| formula | symmetry | method | density of states N(E) averaged over approximately EF ± 0.2 eV [states/eV per atom] |
|---|---|---|---|
| BaYPd₂Ga₂ | P3̄m1 | HISS | 0.608 |